Simulation summary

L21 AlZrPd2
functional: r²SCAN
magnetic moment per atom: 0.00 μB/atom

elpasolite YNaRb2F6
functional: PBEsol, at the excited state's structure
Ce³⁺ 5d level depth below the CBM: 0.95 eV

AlBeH5 in P21, monoclinic
functional: HSE06
heat of formation: -0.05 eV/atom

Eu3Ge4 in Immm, orthorhombic
functional: PBE
calculated density: 7.05 g/cm³
decomposition energy (negative if stable): 33 meV atom⁻¹
crystal binding energy relative to isolated atoms: 3.61 eV/atom
DOS at the Fermi level: 0.78 per eV per atom

Ti2HfN3Cl3 in Pmmn, orthorhombic
functional: r2SCAN+rVV10
atomic volume: 17.6 Å^3/atom

Sn in P6/mmm
functional: r²SCAN
calculated density: 7.16 g/cm³
crystal binding energy relative to isolated atoms: 3.13 eV/atom
DOS at the Fermi level: 0.473 per eV per atom
lab value: Sn (I41/amd): cohesive energy 302.1 kJ/mol, or 3.131 eV per atom (enthalpy of atomization at 298 K); Sn (body-centred tetragonal, I41/amd): density 7.28 g/cm³

HgAgKI4 in I-4, tetragonal
functional: r2SCAN+rVV10
heat of formation: -0.62 eV/atom

MnMg2N2 in I4/mmm, tetragonal
functional: r²SCAN
calculated density: 3.69 g/cm³
decomposition energy (negative if stable): 153 meV atom⁻¹
crystal binding energy relative to isolated atoms: 3.90 eV/atom
DOS at the Fermi level: 0.28 per eV per atom

RbNaZrF6 in Pnma
functional: a learned potential, on a structure that the potential relaxed and DFT didn't
mean atomic volume of the structure optimised with a machine-learned potential and not with DFT: 17.71 Å^3/atom
MLIP formation energy (MLIP-relaxed structure, no DFT relaxation): -3.617 eV/atom
MLIP energy above competing phases (MLIP-relaxed structure, no DFT relaxation): 18 meV atom⁻¹

Co2Cs2O5 in Cmc21, orthorhombic
functional: r2SCAN+U
energy by which FM order is favored over the best competing order: -439 meV per magnetic atom

PdMnLiGe in F-43m, cubic
functional: PBE
heat of formation: -0.31 eV/atom

NbBaO2N in Pmc21, orthorhombic
functional: PBE
magnetic moment per atom: 0.00 μB/atom

MnSbO4 in I41/a, tetragonal
functional: HSE06+D3
calculated E_gap: 2.45 eV

SnCdTl2Se4 in I-42m, tetragonal
functional: r2SCAN+rVV10
calculated density: 7.12 g/cm³
decomposition energy (negative if stable): -20 meV atom⁻¹
crystal binding energy relative to isolated atoms: 3.10 eV/atom
lab value: density 7.144 g/cm³ (α, tetragonal, calculated from X-ray lattice parameters)

ZnCs2ClF3 in Pnma, orthorhombic
functional: r²SCAN
calculated density: 4.06 g/cm³
decomposition energy (negative if stable): 37 meV atom⁻¹
crystal binding energy relative to isolated atoms: 3.57 eV/atom

InMnCaO4 in Imma, orthorhombic
functional: r2SCAN+U+rVV10
heat of formation: -2.31 eV/atom